DFT results

HSE06 hybrid DFT predicts that Rb2CsBr3 (#71) has a theoretical band gap of 5.5 eV.
HSE06 hybrid DFT gives Pd3NiAs8 (#148) a theoretical band gap of 0.0 eV.
HSE06 hybrid DFT predicts that EuKPS4 (#62) has a theoretical band gap of 2.2 eV.
r2SCAN+rVV10 predicts that C2H8CoMoN2O4 (#14) has a theoretical band gap of 1.5 eV.
HSE06 hybrid DFT predicts that K3InAs2 (Ibam) has a theoretical band gap of 1.3 eV.
HSE06 hybrid DFT gives Ta3ScCa4N8 (#166) a theoretical band gap of 0.0 eV.
HSE06 hybrid DFT predicts that ULaCa2O6 (#7) has a theoretical band gap of 4.0 eV.
HSE06 hybrid DFT predicts that Pt3BiO8 (#186) has a theoretical band gap of 0.0 eV.
HSE06 hybrid DFT predicts that C10H4O2S4 (#2) has a theoretical band gap of 1.8 eV.
HSE06 hybrid DFT gives niobium(III) bromide (#2) a theoretical band gap of 1.1 eV.
r2SCAN meta-GGA predicts that Pt5Ti4Mg (#123) has a theoretical band gap of 0.0 eV.
HSE06 hybrid DFT gives KNaNpCl6 (P-31c) a theoretical band gap of 3.7 eV.
HSE06 hybrid DFT gives SrCaPbCl6 (P42nm) a theoretical band gap of 5.6 eV.
HSE06 hybrid DFT gives OsYSrO6 (#163) a theoretical band gap of 0.7 eV.
r2SCAN+U gives HgNiPuO6 (C2/c) a theoretical band gap of 1.0 eV.
HSE06 hybrid DFT predicts that VK3Si2O7 (#63) has a theoretical band gap of 3.1 eV.
r2SCAN meta-GGA gives CuCaBaF7 (#14) a theoretical band gap of 1.9 eV.
r2SCAN+rVV10 gives Sc3SBr7 (#156) a theoretical band gap of 2.8 eV.
r2SCAN+U gives PuMn2O6 (#58) a theoretical band gap of 0.2 eV.
r2SCAN+rVV10 predicts that BiNaSeS (#160) has a theoretical band gap of 1.6 eV.
r2SCAN+U gives NaUF5·H2O (#14) a theoretical band gap of 1.9 eV.
HSE06 hybrid DFT predicts that Sc2InS4 (Fd-3m) has a theoretical band gap of 0.0 eV.
r2SCAN+rVV10 predicts that LiIn5Se8 (P-42m) has a theoretical band gap of 1.2 eV.
HSE06 hybrid DFT predicts that Sm3NdS6 (#11) (remark: 4f levels left out) has a theoretical band gap of 1.8 eV.
r2SCAN meta-GGA predicts that GaNa4KO4 (#61) has a theoretical band gap of 3.2 eV.
r2SCAN meta-GGA gives K2SrNb6Cl18 (R-3) a theoretical band gap of 1.2 eV.
GW (G0W0 from r2SCAN) predicts that ordered Ge0.125Si0.875O2 (#152) has a theoretical band gap of 9.3 eV.
r2SCAN meta-GGA predicts that InZn28 (#217) has a theoretical band gap of 0.0 eV.
HSE06 hybrid DFT predicts that MnTe5 (Cmmm) has a theoretical band gap of 0.0 eV.
r2SCAN+rVV10 gives C20H14I2N4O2 (#2) a theoretical band gap of 2.4 eV.
r2SCAN+rVV10 predicts that Bi5Se8 (#216) has a theoretical band gap of 0.0 eV.
r2SCAN meta-GGA gives Zr5Zn4In (P4/mmm) a theoretical band gap of 0.0 eV.